Crystal & Space group & System & Theory & Result \\
\hline
Y$_4$Ni$_2$InSn$_4$ & P$\bar{1}$ & neutral interstitial In, 33-atom cell & PBEsol & density of states within about 0.4 eV of the Fermi level 0.510 states/eV per atom \\
Co$_5$Pt$_2$Ni & R3m & Cu at the Co position (site 3 of 5), 5% Cu & r²SCAN & density of states within about 0.4 eV of the Fermi level 0.932 states/eV per atom; spin polarisation near the Fermi level -64.77 %; net spin moment of the cell 41.18 μB; largest spin moment on one atom 2.072 μB \\
Hf$_2$Ag$_5$Au$_3$ & Amm2 & - & HSE06 & calculated band gap 0.0 eV \\
PtAl & - & (110) surface slab, about 9 Å thick, with In for the outermost Al & r²SCAN & density of states within about 0.2 eV of the Fermi level 0.444 states/eV per atom \\
Rb$_4$SeTe & R$\bar{3}$m & - & PET-MAD-S 1.6 (machine-learned potential) & lowest optical phonon at the zone centre (negative if imaginary) 35.22 cm⁻¹ \\
CrSeBr & P3m1 & - & HSEsol & calculated band gap 1.7 eV \\
Rb2AgCoCl6 & P-3m1 & - & PBEsol & hole mass (harmonic mean over directions) 2.846 m_e; shear modulus (Hill average) 5.94 GPa; Young's modulus (Hill average) 15.37 GPa; elastic constant C11 27.61 GPa; elastic constant C12 8.60 GPa \\
Sb$_2$SSe$_2$ & C2/m & - & r2SCAN+D3(BJ) & lattice constant a 6.888 Å; lattice constant b 3.977 Å; lattice constant c 9.777 Å; density 5.529 g/cm³; mean distance to the nearest neighbour 2.800 Å; mean distance from Sb to its 6 nearest neighbours 2.834 Å \\
Rh$_2$CuAl$_8$ & C2/m & (010) slab, 13.6 Å film & PET-MAD-S 1.6 (machine-learned potential) & surface energy 1.2 J/m² \\
Sc3Au2Ga4 & C2/m & (001) surface, 14.6 Å film & PBEsol & density of states within about 0.2 eV of the Fermi level 0.508 states/eV per atom \\
InGaZnO$_4$ & R3m & Cr at the In position, 1 in 4 & PBEsol & net spin moment of the cell 3 μB; largest spin moment on one atom 2.577 μB \\
Cs2NaTlF6 & Fm-3m & neutral Na interstitial, 40-atom cell & LMBJ & calculated gap between filled and empty levels 0.000 eV \\